VSnTl2F6 [Pmmn] by r²SCAN+U -> heat of formation -2.37 eV atom⁻¹
C15H13IN2OS [P-1] by r²SCAN+rVV10 -> nearest-neighbour H–N distance 1.02 Å, nearest-neighbour C–H distance 1.08 Å, nearest-neighbour C–O distance 1.23 Å, nearest-neighbour C–N distance 1.34 Å, dNN(C–C) 1.38 Å, nearest-neighbour C–S distance 1.67 Å
AuHf4GeC2 [P-6m2] by r2SCAN -> elastic shear modulus 83.8 GPa, E 216 GPa, Poisson's ratio σ 0.29, mass density 13 g/cc, bulk modulus under hydrostatic loading 168 GPa, universal anisotropy index A^U 0.21
GaIn3La4 [P4/mmm] by r2SCAN -> average volume per atom 29.9 Å3/atom
Bi2AgNaS4 [I-4m2] by r²SCAN shifted to the HSE06 gap -> computed optical absorption onset relative to Eg 0.03 eV, photon energy at which the direct absorption coefficient reaches 10 μm⁻¹ 1.35 eV, 589 nm absorption coefficient due to k-conserving transitions 32 per μm, η_max of an ideal 0.5 μm thick solar cell (direct transitions only) 29.8 %
Ir2Rh6Nb [C2/m] by r2SCAN -> mean Bader atomic volume of niobium 11.4 Å³, mean Bader atomic volume of rhodium 14.1 Å³, mean Bader atomic volume of iridium 16.1 Å³
CsMo2O11P2 [P21/c] by r²SCAN+U -> net spin moment 0.00 Bohr magnetons per atom
olivine-type Ca2SiSe4 by r²SCAN+rVV10 -> principal component of the electric field gradient at the silicon site -0.44 ×10²¹ V/m², asymmetry parameter of the electric field gradient at Si 0.03
Ga2Pt2MnTi [P-3m1] by r2SCAN -> titanium site moment -0.87 μB, manganese site moment 3.81 μB, platinum site moment 0.04 μB, gallium site moment -0.04 μB
NiRu5Al6 [Immm] by r2SCAN -> elastic shear modulus 114 GPa, E 290 GPa, Poisson's ratio σ 0.27, mass density 7.70 g/cc, bulk modulus under hydrostatic loading 212 GPa, universal anisotropy index A^U 0.16
GaRhNiLa [R3m] by r2SCAN -> Ni NQCC (absolute value) 18.5 MHz, highest NQR transition frequency for Ni 9.25 MHz, principal component of the electric field gradient at the rhodium site 10.8 ×10²¹ V/m², asymmetry parameter of the electric field gradient at Rh 0.00, principal component of the electric field gradient at the gallium site 10.9 ×10²¹ V/m², asymmetry parameter of the electric field gradient at Ga 0.00
cubic double perovskite TaCrSr2O6 by HSE06 -> computed band-gap energy 3.80 eV
Ce2CaRb2S6 [C2/m] by r²SCAN+rVV10 -> hole eff. mass (b direction) 1.7 m0, mh* (2° from a) 2.1 m0, hole effective mass mh* at 2° from the (001) normal 6.2 m0
SnNaK2As2 [Ibam], recoil-free γ-ray resonance absorption by tin-119 by r²SCAN+rVV10 -> tin isomer shift referenced to SnO2 or CaSnO3 2.68 mm/s, quadrupole splitting (QS) at the Sn site -0.12 mm/s, principal component of the electric field gradient at the tin site 1.44 ×10²¹ V/m², asymmetry parameter of the electric field gradient at Sn 0.47
RuNiTa6 [Pm-3] by r2SCAN -> average net Bader charge per Ta atom 0.49 e, average net Bader charge per Ni atom -1.15 e, average net Bader charge per Ru atom -1.82 e
MoGdB4 [Pbam] by r2SCAN -> net spin moment 1.17 Bohr magnetons per atom
Pt5MnNb4 [P4/mmm] by r2SCAN -> highest spin moment in any atom-centred sphere 4.05 μB
C8H22I4N2Pb [P21/c] by HSE06 -> computed band-gap energy 2.83 eV
Ba2Pd4As3P [P-4m2] by r2SCAN -> interband ε2 at 3 eV 5.6, interband ε2 at 5 eV 7.1
Rh2TiZr3 [P4mm] by r2SCAN (remark: metallic, and in good metals electrons carry most of the heat) -> ratio of bulk modulus to shear modulus 2.65, longitudinal sound velocity vL 5.26 km/s, speed of sound (transverse waves) 2.63 km/s, average sound speed v_avg 2.96 km/s, θD 334 K, minimum lattice thermal conductivity κ_min 0.84 W/(m·K)
Sc3MnK3Se8 [R-3m] by r²SCAN+rVV10 -> nearest-neighbour Mn–Se distance 2.57 Å, nearest-neighbour Sc–Se distance 2.70 Å, nearest-neighbour K–Se distance 3.22 Å
Y4MgAgZn2 [R-3m] by r2SCAN -> 4d-projected electron count per Y site in the occupied bands 2.4, occupied Y 4d band center relative to the Fermi level -1.55 eV, 4d-projected electron count per Ag site in the occupied bands 9.7, occupied Ag 4d band center relative to the Fermi level -5.37 eV, 3d-projected electron count per Zn site in the occupied bands 9.9, occupied Zn 3d band center relative to the Fermi level -7.03 eV
Sc4ZnS2 [Cmcm] by r2SCAN -> interband ε2 at 0.5 eV 37, interband ε2 at 0.75 eV 37, interband ε2 at 1 eV 24, interband ε2 at 1.25 eV 19, interband ε2 at 1.5 eV 18, interband ε2 at 2 eV 13
Co2SrBa2O6 [R-3m] by r²SCAN+U -> ⟨μ_spin(Co)⟩ including induced moments 4 μB